Simulation summary

MgPd2Tl in Fm-3m
functional: r²SCAN
average volume per atom: 17.2 Å³/atom

V4MoO13 in Pmm2
functional: r²SCAN
electronic contribution to the dielectric constant: 5.29
lowest optical phonon frequency: -68 cm^-1
highest zone-centre vibrational frequency including the LO shift: 1098 cm^-1
largest principal refractive index: 2.50
largest principal Born effective charge of V: 7.04 e

K$_{2}$Mg(SeO$_{3}$)$_{2}$ in R$\bar{3}$m, #166
functional: r²SCAN
theoretical VBM–CBM gap: 5.12 eV

CaIn$_{2}$O$_{4}$ in Cm, #8
functional: r2SCAN, averaged at 300 K
average hole effective mass: 3.148 m_e

BaB$_{2}$Se$_{6}$ in Cmce, #64
functional: r²SCAN
electronic contribution to the dielectric constant: 5.93

InS in Pnma, #62
functional: r²SCAN
pressure coefficient of the mean refractive index: 51.92 10⁻³ per GPa
maximum stress-optic constant C: 27.75 per TPa
largest longitudinal-mode acousto-optic figure of merit: 142.65 10⁻¹⁵ s³/kg
maximum Brillouin figure of merit n⁷p²/(ρv): 2229.5 10⁻⁹ m² s/kg

Ba2PbTeO6 in R-3
functional: HSE
average volume per atom: 16.2 Å³/atom

CaCu5-type LaCu$_{5}$ in P6/mmm, #191
functional: GGA-PBEsol
clean-limit coherence length: 1174 nm
λ⟨ω²⟩: 84 meV²
λ$_{L}$ (clean limit): 48 nm
electron-phonon-coupling-weighted log-average phonon energy: 10.8 meV